With r2SCAN+rVV10//rev-vdW-DF2, we obtain for MoCl₅* → MoCl₄* + Cl* on Mo(321) precovered with 16.2 B/nm² (cell cross-section 1.11 nm^2) (remark: the same calculation in rev-vdW-DF2 missed its lab check on clean surfaces' barriers; the search may have missed a lower arrangement of the layer) an apparent activation energy relative to the gas-phase reactant of -4.09 eV.

With r2SCAN ΔSCF on r2SCAN+rVV10 geometries, we obtain for an O atom (bonded to C; O-C 1.14 Å; one of 3 alike) of intact adsorbed Mo(CO)6 on clean (111) surface of palladium (coverage 0.95 × 10¹⁴ cm⁻²) (remark: its lab check passed, but had no case like this; at best metastable, as a reacted form is lower; a charge-transfer final state, so the main line may lie higher) a binding energy of the O 1s photoemission line (zero at the Fermi level, calibrated using one measured line) of 532.39 eV.

Calculations on a metal-ferroelectric-metal stack of (111)-oriented Pca2_1 HfO₂ and Cr(111) electrodes at zero bias (6 cation monolayers, bcc chromium epitaxially strained to the film, atomically sharp interfaces, single domain, P measured from cubic fluorite) with PBEsol with a finer k-mesh on r2SCAN+rVV10 geometries (remark: the same calculation in HSE06 missed its lab check; the electrode is strained by up to 5.6%; sensitive to spin) yield an electron injection barrier at the electrode from which the polarization points away of 1.17 eV, an electron Schottky barrier height with polarization pointing toward the interface of 1.58 eV, a depth of the valence-band maximum below the electrode Fermi level (P away from the interface) of 3.24 eV and a hole injection barrier at the electrode to which the polarization points of 2.84 eV.

With B2GP-PLYP-D3(BJ)//ωB97X-D3(BJ), we obtain for the gas-phase dissociative electron attachment e⁻ + SeH(NEt2) → Se(NEt2)⁻ + H (remark: not checked against measurements) an Eth (thermochemical, 0 K) of 1.17 eV.

Calculations on gaseous ZrCl3(dmae) (name: trichloro(2-dimethylaminoethoxo)zirconium) with PBE0-D3(BJ)//ωB97X-D3(BJ) (remark: not checked against measurements) yield a first vertical ionization energy of 9.93 eV, an adiabatic ionization energy (rearranged cation) of 8.17 eV, a vertical EA of 0.31 eV, an adiabatic electron affinity of 0.79 eV and an anion VDE of 1.27 eV.

With r2SCAN+rVV10, we obtain for polar orthorhombic HfO₂ (space group 29) with cation-site Ca at 6.25% and compensating O vacancies on 3.12% of the O sublattice ((001) layer under equibiaxial strain of -2%, one Hf₃₀Ca₂O₆₂ special quasi-random cell, domain-wall-free polarization reversal through the tetragonal phase) a saddle-point volume per cation site of 32.47 Å³ and a calculated band gap Eg (at the transition state) of 4.3 eV.

Calculations on a Re-on-Si substitution in 4H-silicon carbide [P6₃mc] (4H polytype, charge 0, spin 1/2, on the hexagonal site of Si, about Cs symmetry, nucleus: Re with 4 C at 2.00 to 2.01 Å, part of the defect and with the most spin) with DD-PBE0 on HSE06 geometries (remark: transition-metal guests' couplings missed their lab check; a mean over unlike nuclei or directions; the orbital term is left out, and may be large) yield an anisotropic ¹⁸⁷Re hyperfine constant b (A∥ = a + 2b) of 172 MHz.

Calculations on the reaction Al(C2H5)3* → Al(C2H5)2* + C2H5* on Al-terminated γ-TiAl(110) precovered with 2.9 CH3CH(CH3)O per nm² (1.37 nm² cell) with rev-vdW-DF2 (remark: this method missed its lab check on clean surfaces' barriers; the saddle has no imaginary mode on a rigid slab; any barrier to entering the layer is left out) yield an apparent activation energy relative to the gas-phase reactant of -0.88 eV.

With DD-PBE0 on HSE06 geometries, we obtain for the complex formed by a Li-on-Zn substitution and a Li-on-Zn substitution in InGaZnO₄ (IGZO) [P2/m] (Ga and Zn ordered in rows, charge -1, spin 1/2, about Cs symmetry, nucleus: Ga with 4 O at 1.84 to 1.86 Å, 2.64 Å from the atom with the most spin) (remark: the isotropic part lacks core polarization) a ⁶⁹Ga isotropic hyperfine coupling of -37.1 MHz and a ⁶⁹Ga anisotropic hyperfine parameter b (A∥ = a + 2b) of -0.28 MHz.

Calculations on NH₃ on Ru(101̄5) precovered with C10H14 (p-cymene) at 0.6 per nm² (1.69 nm² cell, cymene: p-cymene) with r2SCAN+rVV10//rev-vdW-DF2 (remark: the same calculation in rev-vdW-DF2 missed its lab check on clean surfaces; the search may have missed a lower arrangement of the layer; the clean surface's cell may differ in width) yield a weakening of adsorption relative to the clean surface (positive if weaker) of 0.16 eV.

Calculations on the second transition state of water attack on the InAs model cluster In(OH)₂(H₂O)-AsH₂ in aqueous solution (In–As cleavage pathway) (2 further explicit waters, in pure water, hydrolysis; at this point: In-As breaks) with B3LYP-D4/C-PCM yield an In(central)–As(leaving) bond length of 3.490 angstrom and a magnitude of the imaginary frequency ν‡ of 62 cm^-1.

With DFT (r2SCAN), we obtain for CdTe (cadmium telluride) [F4̄3m] ((110) biaxial tension, equal in-plane strains, zero out-of-plane normal stress) (remark: on a k-mesh that may miss the band edges) a calculated band gap at 0% biaxial strain of 1.16 eV, a calculated band gap at 0.8% biaxial strain of 1.08 eV, a calculated band gap at 2% biaxial strain of 0.96 eV, a calculated band gap at 4% biaxial strain of 0.75 eV, a calculated band gap at 6% biaxial strain of 0.54 eV and a calculated band gap at 8% biaxial strain of 0.34 eV.

Calculations on the reaction Ba* + F* + SiH4(g) → BaH* + SiH3F(g) at a top Ba atom (originally bonded to 7 F) on BaF2(111) (1.48 nm² cell) with rev-vdW-DF2//r2SCAN+rVV10 (remark: not checked against measurements) yield a reaction energy of the ligand's uptake of 1.35 eV.

Calculations on a Ru-on-Zr substitution in monoclinic zirconia (charge +1, spin 3/2, about C1 symmetry, nucleus: O with 1 Ru at 1.91 Å and 2 Zr at 2.26 to 2.27 Å, 1.91 Å from the atom with the most spin) with DD-PBE0 on HSE06 geometries yield an a_iso(¹⁷O) of -5.06 MHz, an axial component of the ¹⁷O hyperfine tensor, (A∥ − A_iso)/2 of 6.90 MHz, a quadrupolar coupling constant χ of oxygen-17 of -5.06 MHz and a N↑ − N↓ in the atom's Voronoi cell of 0.224 electrons.

Calculations on an O atom (bonded to 1 Si at 1.60 Å and 1 Hf at 2.05 Å with an angle of 99°; 4.5 Å from the defect's centre; 0.9 Å into the amorphous SiO2 from the interface) at an O vacancy (charge -2; 0.4 Å into the orthorhombic Hf0.5Zr0.5O2 from the interface) in a stack of (100)-oriented orthorhombic Hf₀.₅Zr₀.₅O₂ on amorphous SiO₂ with PBEsol ΔSCF on HSE06 geometries (remark: atoms' shifts narrowly missed their lab check; one small model of the interface; the alloy is an ordered stand-in; includes this model's interface dipole) yield an O 1s CLS referenced to the mean line inside the orthorhombic Hf₀.₅Zr₀.₅O₂ without the defect of -0.80 eV, an initial-state (ground-state) contribution to the O 1s CLS vs. the mean line in pristine orthorhombic Hf₀.₅Zr₀.₅O₂ of -1.60 eV and a total minus initial-state O 1s binding-energy shift, both referenced to the average inside orthorhombic Hf₀.₅Zr₀.₅O₂ without the defect of 0.80 eV.

With RPBE//rev-vdW-DF2, we obtain for the reaction 6 W(s) + (CH3)2NNH2(g) → 2 W2N(s) + 2 WC(s) + 4 H2(g) (remark: not checked against measurements) a reaction energy (electronic) of -0.41 eV, a ΔrG at 200 °C, pi = 1 bar for every gas of -2.77 eV, a ΔrG at 300 °C, pi = 1 bar for every gas of -3.07 eV and a ΔrG at 400 °C, pi = 1 bar for every gas of -3.38 eV.